Computed values

In2Te2S in R3m
functional: r2SCAN+rVV10
mass per unit volume: 5.52 g/cm3
E_compound − E_competing phases: 47 meV/atom
atomization energy per atom: 3.17 eV atom⁻¹

AgCuInGaTe4 in I-4
functional: r2SCAN
mass per unit volume: 5.90 g/cm3
E_compound − E_competing phases: 6 meV/atom
atomization energy per atom: 2.99 eV atom⁻¹

Ce2ZnSb4 in P-4m2
functional: r2SCAN+rVV10
mass per unit volume: 7.18 g/cm3
E_compound − E_competing phases: -40 meV/atom
atomization energy per atom: 3.94 eV atom⁻¹
electronic DOS g(E_F): 0.47 per eV per atom

Ba2Ti6O13 in C2/m
functional: r2SCAN+U
mass per unit volume: 4.74 g/cm3
E_compound − E_competing phases: -5 meV/atom